First-principles data

* PbSiCSn (space group No. 25): DFT (r2SCAN) density of states within about 0.2 eV of the Fermi energy 0.266 states/eV per atom